First-principles data

| crystal | space group | case | method | result |
|---|---|---|---|---|
| Al1 Ga2 N3 | #9 | Mn$_{Al}$, 1 in 6 | DFT (r2SCAN) | unit-cell edge length a 9.480 Å; cell parameter along the b axis 5.494 Å; lattice parameter c 6.046 Å; average bond length at the dopant site (4 nearest neighbors) 1.967 Å; change in cell volume per atom 0.786 % |
| Ga3 Nb4 V1 | #140 | - | DFT (r2SCAN) | unit-cell edge length a 10.18 Å; lattice parameter c 4.997 Å; mass per unit volume 8.100 g/cm^3; nearest-neighbor distance averaged over all atoms 2.623 Å; minimum interatomic distance 2.499 Å |